DFT results

β-Si3N4, N monovacancy, charge 0, spin 1/2, on the N site with 3 Si at a mean 1.73 Å, about Cs symmetry, nucleus: N with 3 Si at 1.73 Å, 1.73 Å from the atom with the most spin; hybrid DFT (HSE06); principal ¹⁴N hyperfine value (smallest in size) 25.3 MHz; principal ¹⁴N hyperfine value (middle in size) 25.7 MHz; principal ¹⁴N hyperfine value (largest in size) 36.2 MHz; core-polarization part of the isotropic ¹⁴N hyperfine coupling -3.03 MHz